Simulation summary

Calculations on an O atom (bonded to 2 Ga; to 1 In and 2 Ga without the defect; 3.57 Å from the defect) at an O vacancy holding one H (charge -1; as H on metal; the missing O was bonded to 2 In and 1 Ga; nearest metals Ga at 1.9 Å, In at 2.0 Å, In at 2.2 Å, Zn at 3.3 Å and Zn at 3.4 Å) in a-InGaZnO4 at a low density of 4.75 g/cm³ with r2SCAN (remark: not checked against measurements; a learned potential made the glass; the structure isn't a minimum in HSE06; metals trap two of the electrons, and in HSE06 such forms are almost never as stable as charge +1; without the cell's charged background, about 0.2 eV higher per unit of positive charge; with the core hole its sign may differ) yield an initial-state O 1s core-level shift (CLS) from the mean O binding energy in the defect-free film of -0.72 eV and an initial-state O 1s core-level binding energy shift relative to the same atom in the defect-free structure of -0.94 eV.